DFT results

Cs<sub>2</sub>SeTe<sub>2</sub> in Cmc2<sub>1</sub>, orthorhombic by DFT (PBEsol) → formation energy -0.7 eV per atom
K<sub>3</sub>Ag<sub>3</sub>Sb<sub>2</sub> in R-3m, rhombohedral by SevenNet-0+D3(BJ) (machine-learned potential) → formation energy -0.3 eV per atom
Nb<sub>2</sub>Si in I4/mcm, tetragonal by r2SCAN meta-GGA → formation energy -0.6 eV per atom
Pt<sub>2</sub>Sn<sub>3</sub> in R-3c, rhombohedral by r2SCAN+SOC (remark: doubtful: it includes the strain energy of another functional's geometry) → formation energy -0.4 eV per atom
LiSbS in P21/m by N12 → formation energy -0.7 eV per atom
Y<sub>3</sub>Au<sub>2</sub>Ga in P4/mmm, tetragonal by HSE06 hybrid DFT (remark: doubtful: it includes the strain energy of another functional's geometry) → formation energy -0.8 eV per atom
MgHf<sub>2</sub>Ni<sub>4</sub>Al in P-3m1, trigonal by DFT-LDA (remark: doubtful: it includes the strain energy of another functional's geometry) → formation energy -0.5 eV per atom
NaSi<sub>3</sub>Ge<sub>3</sub> in Cmc2<sub>1</sub>, orthorhombic by DFT (PBEsol) → formation energy 0.0 eV per atom
TiPo in P6<sub>3</sub>/mmc, hexagonal by DFT-LDA → formation energy -0.2 eV per atom
Mg2Y2Pd8SnPb3 in Cm by DFT (PBEsol) → formation energy -0.6 eV per atom
BaGaAl in P-6m2, hexagonal by DFT (PBEsol) → formation energy -0.4 eV per atom
Mg2STe in I-42d by SCAN+rVV10 → formation energy -1.3 eV per atom
BaSrS12 in C2 by DFT-LDA → formation energy -0.8 eV per atom
CrPO<sub>5</sub> in P4/n, tetragonal by HSE06 hybrid DFT (remark: doubtful: it includes the strain energy of another functional's geometry) → formation energy -1.9 eV per atom
double perovskite Ca<sub>2</sub>ScOsO<sub>6</sub> by HSE06 hybrid DFT (remark: not the ground state) → formation energy -2.6 eV per atom
Co<sub>3</sub>Ni<sub>2</sub>Si<sub>10</sub> in I4/mmm, tetragonal by r2SCAN+rVV10 → formation energy -0.4 eV per atom
MgYPd<sub>5</sub>AsP in P4mm, tetragonal by HSE06 hybrid DFT (remark: doubtful: it includes the strain energy of another functional's geometry) → formation energy -1.0 eV per atom
Zr2ZnIn in P4/mmm by r2SCAN meta-GGA → formation energy -0.4 eV per atom
Ca2Mg10AlGa3 in C2 by DFT (PBEsol) → formation energy -0.2 eV per atom
Ca<sub>2</sub>AlF<sub>8</sub> in C2/m, monoclinic by HSE06 hybrid DFT (remark: doubtful: it includes the strain energy of another functional's geometry) → formation energy -3.4 eV per atom
In4AsSb3 in I-42m by DFT (PBEsol) → formation energy -0.1 eV per atom
Ni<sub>2</sub>Cu<sub>2</sub>AlIn<sub>2</sub> in Amm2, orthorhombic by r2SCAN meta-GGA → formation energy -0.1 eV per atom
ordered Hf<sub>0.5</sub>Zr<sub>0.5</sub>N in C2/m, monoclinic by SevenNet-0 (machine-learned potential) → formation energy -1.7 eV per atom
In<sub>3</sub>As<sub>2</sub>Sb in Cmc2<sub>1</sub>, orthorhombic by DFT (PBEsol) → formation energy -0.1 eV per atom